DFT results

With r2SCAN+U, we obtain for monoclinic Ag3NiF7 (space group C2/m) a total magnetic moment per atom of 0.00 Bohr magnetons per atom.
Calculations on tetragonal (NH4)2V3O8 (space group P4bm) with r2SCAN+U+rVV10 yield a total magnetic moment per atom of 0.05 Bohr magnetons per atom.